Li12UN6 (R-3) was studied in r2SCAN, where its closest Li–N contact distance equals 2.01 Å and its closest U–N contact distance equals 2.23 Å. Within r²SCAN+rVV10, tetragonal ordered Rb$_2$Te$_{0.5}$S$_{0.5}$ (P4/mmm) is found to have a closest Rb–S contact distance of 3.41 Å and a closest Rb–Te contact distance of 3.60 Å. Within r2SCAN, tetragonal Co$_2$MnCr (P4/mmm) is found to have a d$_{NN}$(Co–Co) of 2.49 Å and a closest Cr–Mn contact distance of 2.49 Å. Within r2SCAN, SrRuF6 (C2) is found to have a closest Ru–F contact distance of 1.88 Å and a closest Sr–F contact distance of 2.40 Å. monoclinic InZn$_3$Ca$_2$ (Cm) was studied in r2SCAN, where its d$_{NN}$(Zn–Zn) equals 2.61 Å, its closest Zn–In contact distance equals 2.72 Å and its closest Ca–Zn contact distance equals 3.12 Å. monoclinic ThYbSi$_2$O$_7$ (C2) was studied in r2SCAN, where its closest Si–O contact distance equals 1.62 Å, its closest Th–O contact distance equals 2.31 Å and its closest Yb–O contact distance equals 2.33 Å. trigonal In$_6$RhCa$_2$ (P$\bar{3}$m1) was studied in r2SCAN, where its closest Rh–In contact distance equals 2.71 Å and its closest Ca–In contact distance equals 3.34 Å. rhombohedral Ga$_2$AgMgSc$_4$ (R$\bar{3}$m) was studied in r2SCAN, where its closest Sc–Ag contact distance equals 2.85 Å, its closest Sc–Ga contact distance equals 2.88 Å and its closest Sc–Mg contact distance equals 2.99 Å.